DFT results

We ran ωB97M-V//ωB97X-D3(BJ) on gaseous TaF5(PMe3) (name: pentafluoro(trimethylphosphine)tantalum) and found that its change in the cation's energy on relaxing from the neutral's geometry (the cation is in loosely held pieces) is -1.52 eV.

We ran ωB97M-V//ωB97X-D3(BJ) on gaseous PCl3 (name: phosphorus trichloride) and found that its change in the cation's energy on relaxing from the neutral's geometry is -0.65 eV.